formula & system & method & remark & log10 of an upper bound on the rate constant in cm³ molecule⁻¹ s⁻¹ (100 °C, high-pressure limit) & log10 of an upper bound on the rate constant in cm³ molecule⁻¹ s⁻¹ (200 °C, high-pressure limit) & log10 of an upper bound on the rate constant in cm³ molecule⁻¹ s⁻¹ (300 °C, high-pressure limit) & log10 of an upper bound on the rate constant in cm³ molecule⁻¹ s⁻¹ (400 °C, high-pressure limit) \\
\hline
the gas-phase ligand exchange RuF5 + AlI3 → RuF4I + AlFI2 & - & collision theory for hard spheres 5 Å across & not checked against measurements; no saddle was found, and the real rate may be far lower; one step's saddle wasn't found in DFT & -9.7 & -9.7 & -9.6 & -9.6 \\
gas-phase reaction ZrHF3 + H2 → ZrH2F2 + HF & - & collision-limit rate theory on ωB97M-V//ωB97X-D3(BJ) & this method missed its lab check on rates; no saddle was found, and the real rate may be far lower & -38.8 & -32.2 & -28.0 & -25.0 \\
gas-phase ligand-exchange reaction TaH2I3 + BH3 → TaH3I2 + BH2I & - & collision-limit rate theory on ωB97M-V//ωB97X-D3(BJ) & not checked against measurements; no saddle was found, and the real rate may be far lower; the pair may be trapped as a complex & -17.7 & -15.5 & -14.0 & -13.0 \\
the gas-phase ligand exchange ZrCl4 + In(CH3)3 → Zr(CH3)Cl3 + In(CH3)2Cl & - & collision-limit rate theory on r2SCAN-D4//ωB97X-D3(BJ) & not checked against measurements; no saddle was found, and the real rate may be far lower & -12.1 & -11.4 & -10.9 & -10.6 \\
gas-phase protolysis Co(tmeda)Cl2 + HN(CH3)2 → Co(N(CH3)2)(tmeda)Cl + HCl & tmeda: tetramethylethylenediamine & collision-limit rate theory on r2SCAN-D4//ωB97X-D3(BJ) & the same calculation in ωB97M-V missed its lab check on rates; no saddle was found, and the real rate may be far lower & -27.3 & -23.7 & -21.4 & -19.7 \\
gas-phase ligand-exchange reaction ZrH3Cl + AlH3 → ZrH4 + AlH2Cl & - & collision-limit rate theory on r2SCAN-D4//ωB97X-D3(BJ) & not checked against measurements; no saddle was found, and the real rate may be far lower; the pair may be trapped as a complex & -18.4 & -16.5 & -15.2 & -14.3 \\
gas-phase ligand exchange AlH(CH3CH(CH3)O)(CH3) + AlH3 → AlH2(CH3CH(CH3)O) + AlH2(CH3) & - & collision theory for hard spheres 5 Å across & not checked against measurements; no saddle was found, and the real rate may be far lower; the pair may be trapped as a complex & -9.4 & -9.3 & -9.3 & -9.2 \\
gas-phase protolysis Sc(acac)3 + CH3OH → Sc(CH3O)(acac)2 + Hacac & Hacac: acetylacetone (enol), acac: acetylacetonate & collision-limit rate theory on ωB97M-V//ωB97X-D3(BJ) & this method missed its lab check on rates; no saddle was found, and the real rate may be far lower & -18.5 & -16.3 & -14.8 & -13.8 \\
gas-phase ligand-exchange reaction NbF5 + Ga(CH3)3 → Nb(CH3)F4 + Ga(CH3)2F & - & collision-limit rate theory on PBE0-D3(BJ)//ωB97X-D3(BJ) & not checked against measurements; no saddle was found, and the real rate may be far lower & -12.4 & -11.6 & -11.0 & -10.6 \\
gas-phase ligand exchange SnCl2 + SiH3N(CH3)2 → Sn(N(CH3)2)Cl + SiH3Cl & - & collision-limit rate theory on PBE0-D3(BJ)//ωB97X-D3(BJ) & not checked against measurements; no saddle was found, and the real rate may be far lower & -14.7 & -13.7 & -13.1 & -12.6 \\
gas-phase amidinate-transfer reaction Cu(iPr-amd) + TiCl4 → CuCl + Ti(iPr-amd)Cl3 & iPr-amd: N,N'-diisopropylacetamidinate & collision theory for hard spheres 5 Å across & not checked against measurements; no saddle was found, and the real rate may be far lower; the pair may be trapped as a complex & -9.7 & -9.6 & -9.6 & -9.5 \\
the gas-phase ligand exchange WH3Br2 + BH3 → WH4Br + BH2Br & - & collision-limit rate theory on PW6B95-D3(BJ)//ωB97X-D3(BJ) & not checked against measurements; no saddle was found, and the real rate may be far lower; one step's saddle wasn't found in DFT; the pair may be trapped as a complex; strong spin-orbit coupling is left out & -18.5 & -16.3 & -14.9 & -13.8 \\
gas-phase ligand exchange Cu(iPr-amd) + SiH2I2 → CuI + SiH2IN(C(CH3)(NCH(CH3)2))(CH(CH3)2) & iPr-amd: N,N'-diisopropylacetamidinate & collision theory for hard spheres 5 Å across & not checked against measurements; no saddle was found, and the real rate may be far lower; the pair may be trapped as a complex & -9.7 & -9.6 & -9.6 & -9.6 \\
the gas-phase protolysis Ti(CH3O)3Br + CH3OH → Ti(CH3O)4 + HBr & - & collision-limit rate theory on PW6B95-D3(BJ)//ωB97X-D3(BJ) & the same calculation in ωB97M-V missed its lab check on rates; no saddle was found, and the real rate may be far lower; a second search found a slower path, over a saddle & -15.3 & -14.2 & -13.5 & -13.0 \\
gas-phase ligand-exchange reaction ScBr3 + In(CH3)3 → Sc(CH3)Br2 + In(CH3)2Br & - & collision-limit rate theory on PBE0-D3(BJ)//ωB97X-D3(BJ) & not checked against measurements; no saddle was found, and the real rate may be far lower; the pair may be trapped as a complex & -14.0 & -12.8 & -12.1 & -11.5 \\
the gas-phase ligand exchange HfF4 + GeH4 → HfHF3 + GeH3F & - & collision-limit rate theory on PBE0-D3(BJ)//ωB97X-D3(BJ) & not checked against measurements; no saddle was found, and the real rate may be far lower & -30.9 & -26.1 & -22.9 & -20.7 \\
gas-phase ligand-exchange reaction CuI + Al(C2H5)3 → Cu(C2H5) + Al(C2H5)2I & - & collision-limit rate theory on PW6B95-D3(BJ)//ωB97X-D3(BJ) & not checked against measurements; no saddle was found, and the real rate may be far lower; the pair may be trapped as a complex & -11.4 & -10.8 & -10.4 & -10.1 \\
gas-phase insertion Pt(CH3)2(cod) + SiHCl → Pt(SiHClCH3)(CH3)(cod) & cod: 1,5-cyclooctadiene & collision theory for hard spheres 5 Å across & not checked against measurements; no saddle was found, and the real rate may be far lower; may be far slower at low pressure & -9.5 & -9.5 & -9.4 & -9.4 \\
gas-phase ligand-exchange reaction Hf(CH3)2Cl2 + Al(CH3)3 → Hf(CH3)3Cl + Al(CH3)2Cl & - & collision-limit rate theory on PW6B95-D3(BJ)//ωB97X-D3(BJ) & not checked against measurements; no saddle was found, and the real rate may be far lower; a second search found a slower path, over a saddle & -13.7 & -12.6 & -11.8 & -11.3 \\
gas-phase ligand-exchange reaction InF3 + SiH2I2 → InF2I + SiH2FI & - & collision theory for hard spheres 5 Å across & not checked against measurements; no saddle was found, and the real rate may be far lower & -9.7 & -9.6 & -9.6 & -9.5 \\
gas-phase ligand-exchange reaction CuCl + Ga(CH3)3 → Cu(CH3) + Ga(CH3)2Cl & - & collision-limit rate theory on PBE0-D3(BJ)//ωB97X-D3(BJ) & not checked against measurements; no saddle was found, and the real rate may be far lower; the pair may be trapped as a complex & -9.5 & -9.5 & -9.5 & -9.4 \\
gas-phase reaction TaH3I2 + H2 → TaH4I + HI & - & collision-limit rate theory on r2SCAN-D4//ωB97X-D3(BJ) & the same calculation in ωB97M-V missed its lab check on rates; no saddle was found, and the real rate may be far lower & -34.7 & -29.1 & -25.4 & -22.8 \\
gas-phase reaction Al(CH3O)2F + CH3OH → Al(CH3O)3 + HF & - & collision-limit rate theory on PW6B95-D3(BJ)//ωB97X-D3(BJ) & the same calculation in ωB97M-V missed its lab check on rates; no saddle was found, and the real rate may be far lower & -17.5 & -16.1 & -15.2 & -14.5 \\
gas-phase ligand-exchange reaction Ga(C2H5)2F + Zn(C2H5)2 → Ga(C2H5)3 + Zn(C2H5)F & - & collision-limit rate theory on CCSD(T)//ωB97X-D3(BJ) & not checked against measurements; no saddle was found, and the real rate may be far lower & -12.2 & -11.7 & -11.4 & -11.1 \\